First-principles data

At the HISS level, the Hf–vacancy complex (Hf(In)–V(Ga)) in indium gallium zinc oxide in #10 (cation-ordered, 6-fold O-coordinated In site at a mean 2.19 Å, total moment 0 μB (charge +2) and 1 μB (charge +1), metastable at charges +2 and +1) (remark: the same atoms are lower as another defect; the spin is unsure; may be a broken-symmetry spin state; an unsure charge correction; this method missed its lab check) shows a (2+/+) CTL above the VBM of 1.30 eV and a (2+/+) CTL below the CBM of 2.75 eV.